We ran HSE06 hybrid DFT on the CaAg4ZnGa2 (10-10) surface (space group R-3m) (6.4 Å film) and found that its vacuum work function is 3.6 eV.
When a neutral rhodium antisite on the silicon site in NbRh5Si (space group P4/mmm) (28-atom cell, from the pure elements) is calculated with HSE06 hybrid DFT (remark: doubtful: it includes the strain energy of another functional's geometry), the formation energy E_f is 5.5 eV.
We ran HSE06 hybrid DFT on a magnesium dopant on a tin site in D019 Fe3Sn (space group P63/mmc) (1 in 6) and found that its density of states within about 0.4 eV of the Fermi energy is 0.306 states/eV per atom, its spin polarization ratio near the Fermi energy is -29.06 % and its maximum local spin moment is 3.154 Bohr magnetons.
We ran HSE06 hybrid DFT on the (10-10) surface of Ta2AgAl3 (space group P63/mmc) (9.0 Å film) (remark: doubtful: it includes the strain energy of another functional's geometry) and found that its specific surface energy is 2.2 J/m2.
We ran r2SCAN+rVV10 on SrNi2As2O8 (space group R-3) and found that its maximum local spin moment is 1.687 Bohr magnetons.
We ran rMS-RPBEl on a sheet of CuF3 and found that its maximum local spin moment is 1.125 Bohr magnetons.
We ran optB88-vdW on a (100) slab of niobium dioxide (NbO2) (space group P-1) (8.3 Å film) and found that its density of states within about 0.2 eV of the Fermi energy is 0.335 states/eV per atom.
When the PtPd2Cu (110) surface (space group Cmcm) (10.8 Å film) is calculated with HSE06 hybrid DFT (remark: doubtful: it includes the strain energy of another functional's geometry), the specific surface energy is 1.8 J/m2.
We ran HSE06 hybrid DFT on a neutral Pb vacancy in a sheet of In2PbF4 (28-atom cell) and found that its computed widest band gap in the vicinity of the Fermi level is 1.921 eV, its computed occupied-unoccupied gap is 0.349 eV, its total spin magnetic moment of the cell is 0.000 Bohr magnetons and its maximum local spin moment is 0.192 Bohr magnetons.
When a neutral Sc-on-Al antisite in ScHfAl4 (space group F-43m) (48-atom cell, from the pure elements) is calculated with HSE06 hybrid DFT (remark: doubtful: it includes the strain energy of another functional's geometry), the formation energy E_f is 1.6 eV.
We ran DFT (PBEsol) on the (10-10) surface of NiCu (space group P63/mmc) (4.3 Å film) and found that its mean nearest-neighbour distance is 2.378 Å, its z_max − z_min of the slab's atomic positions is 2.858 Å and its min. internuclear distance is 2.337 Å.
When a vanadium dopant on a silicon site in tantalum disilicide (TaSi2) (space group P3212) (1 in 18) is calculated with r2SCAN+SOC, the density of states within about 0.4 eV of the Fermi energy is 0.322 states/eV per atom.
We ran DFT (PBEsol) on the CoNiZn2 (110) surface (space group Fm-3m) (6.0 Å film) and found that its density of states within about 0.2 eV of the Fermi energy is 1.151 states/eV per atom, its spin polarization ratio near the Fermi energy is -60.53 % and its maximum local spin moment is 0.850 Bohr magnetons.
When a niobium dopant on a tungsten site in WIrO6 (space group Fm-3m) (1 in 4) is calculated with DFT-LDA, the density of states within about 0.4 eV of the Fermi energy is 0.492 states/eV per atom.
We ran r2SCAN meta-GGA on KNa2ScI6 (space group R3) and found that its unit cell dimension a is 7.964 Å and its unit-cell parameter c is 21.92 Å.
We ran DFT (PBEsol) on a neutral W vacancy in a sheet of TaWS3Se (36-atom cell, from the pure elements) and found that its formation energy E_f is 5.4 eV.
We ran r2SCAN+SOC on Cd substituting for In in HgInCl (space group I4/mmm) (1 in 10) (remark: doubtful: it includes the strain energy of another functional's geometry) and found that its substitution energy is 0.5 eV.
We ran HISS on the Rh2NiAl4 (0001) surface (space group R-3m) (13.3 Å film) (remark: doubtful: it includes the strain energy of another functional's geometry) and found that its specific surface energy is 1.7 J/m2.
When CoAgCu2 (space group R3m) is calculated with r2SCAN meta-GGA, the formation energy is 0.2 eV per atom.
We ran BEEF-vdW on a nitrogen dopant on a carbon site (site 2 of 3) in Ti6C5F (space group C2/m) (1 in 20) and found that its density of states within about 0.4 eV of the Fermi energy is 0.340 states/eV per atom.
When AuCu3-type YTl3 (space group Pm-3m) is calculated with OFR2 (remark: doubtful: it includes the strain energy of another functional's geometry), the formation energy is -0.3 eV per atom.
We ran MACE-MPA-0 (machine-learned potential) on LaZnPS (space group R-3m) and found that its elastic stiffness coefficient c44 is 31.28 GPa, its ν_VRH is 0.343, its polycrystalline longitudinal sound velocity is 4.481 km/s, its transverse sound velocity v_t of the polycrystalline aggregate is 2.192 km/s and its θ_D from elastic constants is 256.5 K.
When a neutral hafnium vacancy in HfTi3C2N2 (space group Pmmm) (32-atom cell, from the pure elements) is calculated with DFT (PBEsol), the formation energy E_f is 7.1 eV.
When Ca3Au4Sn (space group R-3m) is calculated with r2SCAN meta-GGA, the density of states within about 0.4 eV of the Fermi energy is 0.374 states/eV per atom.
We ran r2SCAN+SOC on a bismuth dopant on a germanium site in SrMg6Ge2 (space group P4/mmm) (1 in 8) and found that its density of states within about 0.4 eV of the Fermi energy is 0.311 states/eV per atom.
We ran HSE12s on the LaYGeSe (11-20) surface (space group R3m) (8.4 Å film) (remark: doubtful: the gap is so narrow that the bands may be crossed or inverted) and found that its computed smallest direct gap is 0.265 eV.
We ran HSE12s on ScCo4Zn (space group F-43m) and found that its density of states within about 0.4 eV of the Fermi energy is 0.272 states/eV per atom, its spin polarization ratio near the Fermi energy is 40.52 % and its maximum local spin moment is 2.089 Bohr magnetons.
We ran SevenNet-0 (machine-learned potential) on HgZn3STe3 (space group P3m1) (remark: without LO-TO splitting) and found that its top zone-centre optical mode is 265 cm⁻¹.
We ran DFT-LDA on SnPbGeBr6 (space group P312) and found that its formation energy is -1.0 eV per atom.
When Cu2HgGeS2Se2 (space group Fmm2) is calculated with r2SCAN+D3(BJ)-ATM (remark: doubtful: the gap is so narrow that the bands may be inverted), the harmonic mean of the directional hole effective masses is 0.607 m_0.
We ran r2SCAN+D3(BJ) on a sheet of ZrSnSe4 (space group Cmc21) (3 layers) and found that its mean nearest-neighbour distance is 2.557 Å, its thickness t measured between outermost atomic centres is 22.53 Å and its avg. interlayer spacing is 7.713 Å.
We ran SevenNet-l3i5 (machine-learned potential) on a lithium dopant on a magnesium site in MgAg2TeSe4 (space group Imma) (1 in 4) and found that its substitution energy is 0.6 eV.